Computed values

According to rVV10, a nanosheet of cadmium iodide (CdI₂) (P3̄m1) (4-layer stack) has a VBM depth below vacuum of 6.38 eV.
According to PBEsol, a (010)-oriented surface of Sc₂PtSn (P2₁/m) (6.6 Å thick) has an electronic DOS in a window of about ±0.2 eV centered on the Fermi energy of 0.645 states/eV per atom.
At the PBEsol level, a neutral Sn interstitial in Mg14NiSn (Amm2) (32-atom cell, from the pure elements) (remark: doubtful: a label or description may not fit the structure that was computed) shows a formation energy E_f of -0.26 eV.
At the r²SCAN level, Ca₃AuIn₃Si₂ (P6̄2m) shows an E_f of -0.59 eV atom⁻¹.
At the LDA level, a (010)-oriented surface of disodium cyanamide (Na₂CN₂) (C2/m) (19.8 Å thick) shows a calculated Eg of 2.65 eV.
According to PBEsol, a neutral Sn vacancy (site 2 of 2) in β-LiSn (I41/amd) (24-atom cell, Li-rich) has a formation energy E_f of 0.13 eV.
At the TASK level, a (110)-oriented surface of BeSiSb₂ (I4̄2d) (12.3 Å thick) shows a VBM depth below vacuum of 4.82 eV.
According to r²SCAN, a (100)-oriented surface of Al₂BP₂As (I4̄m2) (7.3 Å thick) has a VBM depth below vacuum of 5.14 eV.
At the PBEsol level, the neutral In vacancy (VIn) (site 5 of 6) in In₆NP₃As₂ (Pm) (24-atom supercell) (remark: doubtful) shows a net spin magnetisation per cell of 0.333 μ_B and a maximum local spin moment of 0.133 μ_B.
At the MS0 level, an In-for-Mg substitution (InMg) in MgRh₂ (Fd3̄m) (sublattice concentration 1/8) shows an electronic DOS in a window of about ±0.4 eV centered on the Fermi energy of 0.865 states/eV per atom.
At the PBEsol level, a (010)-oriented surface of Rb₂CuVS₄ (Fddd) (13.2 Å thick) shows a specific surface energy of 0.27 J/m2.
According to SG4, Hg substituting for Zn (site 3 of 3) in SrCa2Zn9 (C2/m) (1 in 27) (remark: doubtful: it includes the strain energy of another functional's geometry) has a substitutional energy of -0.26 eV.
According to HSE06, SiSO (I2₁2₁2₁) has an E_f of -1.73 eV atom⁻¹.
According to PBEsol, InGa3AlP3As2 (C222) (remark: doubtful: it relaxed to a cell whose proportions differ from the given one's by over 8%) has a hole effective mass (harmonic mean over directions) of 0.195 m_0 and an energy relative to the composition-weighted average of In₄AlP₃As₂ and Ga₄AlP₃As₂ in their I4̄m2 forms of 9.721 meV per atom.
According to HSE06+D3, a nanosheet of ZrSnSe₄ (P2/c) (1 layer thick) has a calculated lowest direct band-gap energy E_dir of 1.409 eV.
At the r²SCAN level, a S-for-N substitution (SN) in Na₅MoNO₄ (Cmcm) (sublattice concentration 1/4) shows a substitutional energy of -0.30 eV.
According to PBEsol, neutral W on the Ta site (WTa) in TaW₂Mo₃ (P4/mmm) (24-atom supercell) has an electronic DOS in a window of about ±0.4 eV centered on the Fermi energy of 0.505 states/eV per atom.
At the optB88-vdW level, a Sb-for-As substitution (SbAs) (site 3 of 6) in InGa₇P₂As₆ (Cm) (sublattice concentration 1/12) (remark: doubtful: it includes the strain energy of another functional's geometry) shows a substitutional energy of 0.53 eV.
At the HSE06 level, Sb substituting for Si in SrTiSi2O7 (Cmcm) (1 in 8) shows a lattice parameter along the a axis of 5.361 Å, a cell parameter along the b axis of 14.60 Å, a c-axis length of 7.160 Å, a mean dopant–neighbour distance over the 4 closest atoms of 1.949 Å and an atomic volume change ΔΩ/Ω0 of 1.295 %.
According to vdW-DF2, the (11-20) surface of MgCdZn2Te4 (P3m1) (6.6 Å film) has an E_vac − E_CBM of 3.96 eV.
According to MS-PBEl, a (010)-oriented surface of Ag₂Te₃ (Immm) (4.3 Å thick) has an electronic DOS in a window of about ±0.2 eV centered on the Fermi energy of 0.451 states/eV per atom.
According to r²SCAN, the (11-20) surface of BaPdAs (P-6m2) (10.8 Å film) has a specific surface energy of 0.86 J/m2.
At the PBEsol level, an Al-for-Fe substitution (AlFe) (next to 2 Fe and 10 Pt) in Fe₃Pt₅ (P2/m) (sublattice concentration 1/12) shows a substitutional energy of -1.81 eV.
At the r²SCAN level, neutral Ni on the Zr site (NiZr) in Zr₃Ni₄Si₂ (P31m) (supercell size: 27 atoms, reference: pure elements) shows a formation energy E_f of 2.23 eV.
According to LDA, a (112̄0)-oriented surface of KNaTeBr₆ (P312) (11.0 Å thick) has an E_vac − E_CBM of 5.45 eV.
At the r²SCAN level, neutral P on the In site (PIn) (next to 2 N) in In₄NPAs₂ (Pmm2) (supercell size: 32 atoms, reference: pure elements) shows a formation energy E_f of 1.35 eV.
At the PET-OMat-S (machine-learned potential) level, AuIn₂Sn₂Sb (R3̄m) shows an E_f of -0.04 eV atom⁻¹.
At the HLE16 level, CaInVF₆ (P312) (remark: doubtful) shows a calculated largest Eg near the Fermi energy of 1.834 eV.
According to r²SCAN, I substituting for Te (next to 3 Cu and 2 Ti) in a sheet of Cu2TiTe3 (8.33% I) (remark: doubtful) has a workfunction of 4.20 eV.
At the HSE06 level, a Te-for-Al substitution (TeAl) in chalcopyrite copper aluminum diselenide (10% Te doping) shows a calculated ε(lowest unoccupied) − ε(highest occupied) of 0.909 eV, a net spin magnetisation per cell of 1 μ_B and a maximum local spin moment of 0.276 μ_B.
According to PBEsol+D3(BJ), InBr3 (C2/m) has a calculated lowest direct band-gap energy E_dir of 2.697 eV.
At the r²SCAN level, a (010)-oriented surface of Hg₂ZnSeTe₂ (Cm) (4.4 Å thick) shows a VBM depth below vacuum of 5.46 eV.